{"formula": "YRhAu2", "sg": "I-4m2", "xc": "PET-MAD-S 1.6 (machine-learned potential)", "min. optical phonon freq. at Γ (imag. as negative) [cm⁻¹]": 89.53}
{"formula": "CFeGe2MnSc2", "sg": "Cm", "xc": "PET-OMat-S (machine-learned potential)", "min. optical phonon freq. at Γ (imag. as negative) [cm⁻¹]": 120.1}
{"formula": "Co3Ni2Pd", "sg": "P4/mmm", "xc": "PET-OMat-S (machine-learned potential)", "min. optical phonon freq. at Γ (imag. as negative) [cm⁻¹]": 95.85}
{"formula": "InSc2Zr", "sg": "I4/mmm", "xc": "PBEsol", "min. optical phonon freq. at Γ (imag. as negative) [cm⁻¹]": 131.2}